First-principles data

trigonal In3BN4 (#156) by r²SCAN -> density ρ 6.423 g/cm3, mean nearest-neighbor separation 1.933 Å, lattice parameter a 3.353 Å, lattice parameter c 10.92 Å, average nearest-neighbor distance at the 4-coordinate B site 1.868 Å
monoclinic HfZrGe2S8 (#3) by PBEsol (remark: doubtful: it relaxed to a cell whose proportions differ from the given one's by over 8%) -> volume 23.2 A^3/atom